| crystal | symmetry | system | method | remark | WF [eV] |
|---|---|---|---|---|---|
| LaRu$_{2}$Sb$_{2}$ | - | (101)-oriented slab, about 8 Å thick (on the ordered crystal's own axes), with Bi for the outermost Sb | optB86b-vdW | - | 4.4 |
| TaNb9 | P4/mmm | (110) surface, 4.6 Å film | HSE12s | - | 4.5 |
| Ru$_{5}$Ni | R32 | (10$\bar{1}$0) facet, 8.0 Å film | PBEsol | - | 4.6 |
| Y$_{6}$PdCu$_{5}$ | Cmmm | (010) facet, 7.3 Å film | HSE06 | - | 3.2 |
| Nb$_{6}$FeAs$_{2}$ | P$\bar{6}$2m | (10$\bar{1}$0) facet, 18.3 Å film | r2SCAN-L | - | 4.0 |
| Zr$_{4}$PtZn | C2/m | (100) facet, 10.9 Å film | r2SCAN | - | 3.9 |
| L12 Au$_{3}$Cu | - | (311) facet, 7.2 Å film | PBEsol | - | 5.0 |
| RuNi$_{5}$ | Pmmn | (010) facet, 3.7 Å film | r2SCAN | - | 4.3 |
| HfTi$_{2}$Se | - | (110)-oriented slab, about 10 Å thick (on the ordered crystal's own axes) | r2SCAN | - | 3.3 |
| YNi4GaAl2 | R-3m | (11-20) surface, 8.0 Å film | PBEsol | - | 4.4 |
| Ru2Co2NiAl5 | R-3m | (11-20) surface, 4.1 Å film | PBEsol | - | 4.7 |
| NbW$_{2}$S$_{5}$Te | - | neutral S-site vacancy (VS) (site 4 of 5) in a sheet, 27-atom cell | TASK | doubtful | 4.8 |
| MgTi$_{5}$N$_{6}$ | C2/m | (010) facet, 13.4 Å film | PBEsol | - | 3.4 |
| Ta$_{2}$Rh$_{3}$ | Fdd2 | (100) facet, 9.4 Å film | v2-sregTM | - | 4.8 |
| Au2AgInSb | P3m1 | (11-20) surface, 8.6 Å film | PBEsol | doubtful | 4.5 |
| Au$_{2}$Ag | Pnma | (100) facet, 8.7 Å film | r2SCAN | doubtful: the k-mesh, or the interpolation on it, may be too coarse | 4.6 |
| Y$_{4}$AgZn | P4/mmm | (110) facet, 10.0 Å film | HLE17 | - | 3.2 |
| TaNb$_{2}$ | Cmmm | (010) facet, 13.9 Å film | PBEsol | - | 4.7 |
| V$_{2}$CAs$_{2}$ | R$\bar{3}$m | free-standing 2D crystal, 2 layers | HSE06+D3(BJ) | - | 5.1 |
| SrCaAu2Sn2 | P-3m1 | (11-20) surface, 4.8 Å film | LDA | - | 3.7 |
| WRhPt$_{3}$Ni | Cmcm | (110) facet, 8.1 Å film | TM | doubtful | 5.0 |
| Ba2La4Sb3O2 | I4/mmm | (101) surface, 9.7 Å film | r2SCAN | - | 2.4 |
| Zr$_{3}$Fe$_{2}$Cu | P4/mmm | (110) facet, 8.8 Å film | PBEsol | - | 4.0 |
| Hf$_{4}$NbC$_{2}$N$_{3}$ | Cm | (010) facet, 9.0 Å film | HSE12s | - | 2.4 |